FePt6Hg in No. 123 / DFT (LDA) / N(E) within ~0.2 eV of EF: 0.846 states/eV per atom / spin polarisation near the Fermi level: -6.00 % / largest atomic spin magnetic moment: 3.181 Bohr magnetons
Ni2Se3 in No. 166 / DFT (LDA) / N(E) within ~0.2 eV of EF: 0.486 states/eV per atom
Li2CN2 in No. 139, +1% (001) biaxial strain, out-of-plane dimension fixed / optB88-vdW / hole effective mass (harmonic mean over directions): 1.158 m_0 / E_strain: 0.667 meV per atom / avg. in-plane stress (+ = tension): 0.885 GPa
Gd6Cu2ZnAg3 in No. 107 / DFT (PBEsol) / compression modulus: 68 GPa
HfW4Se10 in No. 164 / r²SCAN+rVV10 / D_calc: 8.755 g/cc / avg. NN distance rNN: 2.568 Å / lattice constant a: 3.434 Å / unit-cell edge length c: 31.64 Å / mean distance between the tungsten site and the 6 closest atoms: 2.559 Å
RhCoPtAl in Pmmm, spins parallel / DFT (r2SCAN) (remark: doubtful: it relaxed to a cell whose proportions differ from the given one's by over 8%) / net magnetic moment μ: 0.7 μB/atom
Fe2S3 in No. 148 / DFT (LDA) / N(E) within ~0.2 eV of EF: 1.071 states/eV per atom / spin polarisation near the Fermi level: -7.68 % / largest atomic spin magnetic moment: 0.465 Bohr magnetons
CuAu-ordered Ga2PAs in P-4m2 / DFT (PBEsol) (remark: without LO-TO splitting) / highest Γ-point phonon frequency: 344 cm⁻¹
ScPtAuCu in No. 47, biaxial ε∥ = +0.75%, (001) plane / DFT (r2SCAN) (remark: doubtful) / lattice constant a: 3.926 Å / unit-cell edge length c: 4.100 Å
CaCoGe in No. 129, at 3 GPa / DFT (PBEsol) / average volume per atom: 18 Å3/atom
Ba6Mo2N6O in No. 148 / MS-PBEl (remark: doubtful: it includes the strain energy of another functional's geometry) / ΔHf: -0.9 eV per atom
SnReS4 in No. 12, at 4 GPa / hybrid DFT (HSE06) / calculated band gap: 0.0 eV